Computed values

| compound | symmetry | case | method | remark | average volume per atom [Å³/atom] |
|---|---|---|---|---|---|
| trigonal TiSc₂N₃ | No. 164 | - | PET-OMat-S (machine-learned potential) | - | 11 |
| orthorhombic GaZn₂NO₂ | No. 36 | - | PBEsol+U | - | 11 |
| orthorhombic Cd₃Se₂Te | No. 44 | - | Stillinger-Weber (force field) | - | 30 |
| cubic PtIrBa₂O₆ | No. 225 | - | DFT (r2SCAN) | not the ground state; doubtful | 14 |
| tetragonal CaCu₂GeSe₄ | No. 121 | - | PET-MAD-S 1.6 (machine-learned potential) | - | 24 |
| cubic Al₇Ti | No. 225 | - | vdW-DF-C09 | - | 16 |
| tetragonal ZnRh₅ | No. 123 | +0.8% biaxial strain in the (001) plane | mBEEF | - | 14 |
| tetragonal AlAu₅Mg | No. 123 | - | OFR2 | - | 17 |
| tetragonal AlGa₂ | No. 123 | - | DFT-PBEsol | - | 18 |
| orthorhombic ordered Si₀.₅Ge₀.₅O₂ | No. 17 | 2 + 2 superlattice | DFT (r2SCAN) | - | 15 |
| Cd5HgSe4Te2 | P3m1 | +4.5% uniaxial strain along [11-20] | hybrid DFT (HSE06) | - | 31 |
| cubic Cu₄PtNb | No. 216 | +0.8% biaxial strain in the (110) plane | DFT (r2SCAN) | - | 13 |
| trigonal GeVAsO₆ | No. 149 | - | DFT (r2SCAN) | - | 11 |
| orthorhombic Mo₂Hf₂C₃N | No. 47 | - | MS-PBEl | - | 11 |
| cubic Ag₃SO₄F | No. 215 | - | DFT (r2SCAN) | - | 14 |
| orthorhombic PdPtNiHf | No. 47 | - | DFT (r2SCAN) | - | 15 |
| hexagonal HfYB₄ | No. 191 | 2 + 2 superlattice | DFT (r2SCAN) | - | 11 |
| rhombohedral ordered Mg₀.₈Zn₀.₂S | No. 166 | - | DFT-PBEsol | - | 17 |
| tetragonal SnSr₄Te₅ | No. 139 | +0.75% uniaxial strain along [001] | DFT-PBEsol | - | 35 |
| tetragonal NiReNb₁₀ | No. 139 | - | r²SCAN+rVV10 | - | 17 |
| tetragonal Ga₆ZnSiN₈ | No. 111 | - | PET-MAD-S 1.6 (machine-learned potential) | - | 11 |
| monoclinic Ag₄KCsRb₂Te₄ | No. 12 | - | DFT-PBEsol | - | 34 |
| orthorhombic Ga₃BP₄ | No. 38 | - | PET-OMat-S (machine-learned potential) | - | 18 |
| InAlGa2As4 | Amm2 | - | DFT (LDA) | - | 24 |